Compound & Symmetry & Case & Method & Os isomer shift relative to a ¹⁸⁹Ir source [mm/s] \\
\hline
Th2OsInPb & P21/m & 189Os Mössbauer spectrum & r2SCAN meta-GGA & -2.41 \\